Calculations on the SrHfO3(001)/Al3Sc(111) interface with r2SCAN+rVV10 (remark: this method failed a lab check: a work of adhesion's change between two substrates) yield an ideal work of separation (W_sep) of 1.33 J m⁻², a work of adhesion (capped at twice the metal surface energy) of 1.33 J m⁻² and an angle of contact of 96.6 deg.
Calculations on an In0.75Ga0.25As0.4375P0.5625/Al0.6875In0.3125As heterostructure, strained to InP (001) with HSE06 + SOC yield a conduction-band offset (Al0.6875In0.3125As minus In0.75Ga0.25As0.4375P0.5625) of 0.647 eV, a valence-band offset (In0.75Ga0.25As0.4375P0.5625 minus Al0.6875In0.3125As) of 0.0628 eV, a calculated energy gap of In0.75Ga0.25As0.4375P0.5625 of 0.999 eV and a calculated energy gap of Al0.6875In0.3125As of 1.71 eV.
Calculations on Fm-3m SrS(100) on P-3m1 CaMg2Sb2(10-11) with r2SCAN+rVV10 with HSE06 band edges yield a valence-band offset (SrS minus CaMg2Sb2) of -2.07 eV and a conduction-band offset (SrS minus CaMg2Sb2) of 0.173 eV.
Calculations on a Bi0.5La0.5LuO3/KSb0.25Nb0.75O3 heterostructure, strained to Sr0.5Pb0.5Zr0.5Sn0.5O3 (001) with a dielectric-dependent hybrid + SOC (remark: this method failed a lab check: barrier for electrons) yield a conduction-band offset (KSb0.25Nb0.75O3 minus Bi0.5La0.5LuO3) of -1.86 eV.
With DFT (r2SCAN), we obtain for Ba9O10Sn in P21 (partner: Au(111)) a r2SCAN work of adhesion to Au(111) of 0.44 J m⁻², a wetting ratio with the gold (111) surface calculated using the r²SCAN meta-GGA of 0.26 and an interfacial energy with Au(111) (r2SCAN) of 0.68 J m⁻².
Calculations on CoGe2(201) (Cmce) with a Pt(110) (Fm-3m) overlayer with r2SCAN+rVV10 yield a separation work of 3.95 J m⁻², a shortest interfacial contact distance of 2.44 Å and a Φ(Pt) − Φ(CoGe2) of 0.627 eV.
With r2SCAN+rVV10, we obtain for RuSb2(010) (Pnnm) with a Ti(10-10) (P63/mmc) overlayer (remark: this method failed a lab check: work of separation) a separation work of 3.05 J m⁻².
Calculations on GaP(110) (F-43m) with a ZnF2(110) (P42/mnm) overlayer with r2SCAN+rVV10 yield a separation work of 1.00 J m⁻², a shortest interfacial contact distance of 1.88 Å and a dipole potential step across the interface of 0.647 eV.
With r2SCAN+rVV10, we obtain for P21/c MoO2(010) on Fm-3m K2Te(111) (remark: this method failed a lab check: work of separation) a separation work of 0.640 J m⁻².
With r2SCAN+rVV10, we obtain for Ru(0001) (P63/mmc) with an Os(0001) (P63/mmc) overlayer a separation work of 6.74 J m⁻², a shortest interfacial contact distance of 2.65 Å and a Φ(Os) − Φ(Ru) of 0.382 eV.
With DFT (r2SCAN), we obtain for the (01-12) surface of Pt3InSn in R-3m an E_vac − EF of 4.78 eV.
With r2SCAN+rVV10 with HSE06 band edges, we obtain for the PdS(101) (P42/m)/BeSe(110) (F-43m) heterojunction a valence-band offset (PdS minus BeSe) of 0.449 eV and a conduction-band offset (PdS minus BeSe) of -2.01 eV.
Calculations on the MgS(100) (Fm-3m)/Tm2O2S(01-11) (P-3m1) heterojunction with r2SCAN+rVV10 with HSE06 band edges (remark: 4f levels left out) yield a valence-band offset (MgS minus Tm2O2S) of 0.171 eV and a conduction-band offset (MgS minus Tm2O2S) of -0.126 eV.
With r2SCAN+rVV10, we obtain for Cu2SiSe3(010) (Cc) with a NaCl(110) (Fm-3m) overlayer a separation work of 0.503 J m⁻², a shortest interfacial contact distance of 2.29 Å and a dipole potential step across the interface of -1.88 eV.
Calculations on an a-Hf0.6Nd0.4O1.1N0.47/4H-SiC gate stack with r2SCAN with hybrid band edges (remark: a learned potential made the glass; this method failed a lab check: barrier for electrons; 4f levels left out) yield a conduction-band offset (Hf0.6Nd0.4O1.1N0.47 minus 4H-SiC) of -0.147 eV.
With DFT (r2SCAN), we obtain for AlRu on amorphous HfO2 (remark: a learned potential made the glass) a vacuum work function of the electrode cleaved from the insulator of 4.18 eV and an unrelaxed work of separation of 2.47 J m⁻².
With r2SCAN+rVV10 with HSE06 band edges, we obtain for the rutile-type TiO2(101)/TiN(001) interface a φBn of 0.282 eV.
With r2SCAN+rVV10 with HSE06 band edges, we obtain for In(101) (I4/mmm) on top of La2O3(0001) (P-3m1) (remark: this method failed a lab check: a barrier's change between two metals on one substrate) a φBn of 2.06 eV and a φBp of 3.22 eV.
Calculations on CoNiSi4 in R-3m with DFT (r2SCAN) yield a shear modulus of 89 GPa and a modulus of elasticity of 230 GPa.
With r2SCAN+rVV10, we obtain for KHoS2(10-14) (R-3m) with a BaF2(110) (Fm-3m) overlayer a separation work of 0.702 J m⁻², a shortest interfacial contact distance of 2.33 Å and a dipole potential step across the interface of -2.07 eV.
Calculations on AlN(10-10) (P63mc) with a Bi(01-12) (R-3m) overlayer with r2SCAN+rVV10 (remark: this method failed a lab check: work of separation) yield a separation work of 0.847 J m⁻².
Calculations on the PbClF(001) (P4/nmm)/CaS(100) (Fm-3m) heterojunction with r2SCAN+rVV10 with HSE06 band edges yield a valence-band offset (PbClF minus CaS) of -1.85 eV and a conduction-band offset (PbClF minus CaS) of -0.959 eV.
With r2SCAN+rVV10, we obtain for InGaAs2(100) (P-4m2) [zincblende (110)] with a CdS(110) (F-43m) overlayer a separation work of 1.30 J m⁻², a shortest interfacial contact distance of 2.54 Å and a dipole potential step across the interface of 0.312 eV.
Calculations on ZnS(110) (F-43m) with a TiC(100) (Fm-3m) overlayer with r2SCAN+rVV10 (remark: this method failed a lab check: work of separation) yield a separation work of 0.550 J m⁻².
Calculations on Ba2Mn3Sb2O2 in I4/mmm with DFT (r2SCAN) yield a net magnetization of 0.00 μ_B/atom.
Calculations on Lu2Nb4Ga3C3 in Cmcm with DFT (r2SCAN) yield an average volume per atom of 15.5 Å^3/atom.
Calculations on PtGeSe(010) (Pca21) with a NaBr(100) (Fm-3m) overlayer with r2SCAN+rVV10 yield a separation work of 0.431 J m⁻², a shortest interfacial contact distance of 2.86 Å and a dipole potential step across the interface of -0.833 eV.
With r2SCAN+rVV10, we obtain for R-3m Bi(01-12) on Fm-3m CdO(100) a shortest interfacial contact distance of 2.86 Å and a dipole potential step across the interface of -0.0426 eV.
With a dielectric-dependent hybrid + SOC, we obtain for a β-Al0.25In0.5Ga1.25O3/β-Al0.5In0.25Ga1.25O3 heterostructure, strained to β-Ga2O3 (010) a conduction-band offset (β-Al0.5In0.25Ga1.25O3 minus β-Al0.25In0.5Ga1.25O3) of 0.535 eV, a calculated energy gap of β-Al0.25In0.5Ga1.25O3 of 4.58 eV and a calculated energy gap of β-Al0.5In0.25Ga1.25O3 of 5.17 eV.
Calculations on MgSiN2(010) (Pna21) with a Nb4AlC3(0001) (P63/mmc) overlayer with r2SCAN+rVV10 yield a shortest interfacial contact distance of 2.09 Å and a dipole potential step across the interface of 1.25 eV.
With r2SCAN+rVV10, we obtain for Ba2TiO4(10-1) (P21/c) with a ZnGeP2(110) (I-42d) overlayer a separation work of 1.18 J m⁻², a shortest interfacial contact distance of 1.84 Å and a dipole potential step across the interface of 3.06 eV.
Calculations on In0.4375Ga0.5625As/In0.3125Al0.6875P on GaAs(001) with HSE06 + SOC yield a conduction-band offset (In0.3125Al0.6875P minus In0.4375Ga0.5625As) of 0.362 eV, a valence-band offset (In0.4375Ga0.5625As minus In0.3125Al0.6875P) of 0.940 eV, a calculated energy gap of In0.4375Ga0.5625As of 0.784 eV and a calculated energy gap of In0.3125Al0.6875P of 2.09 eV.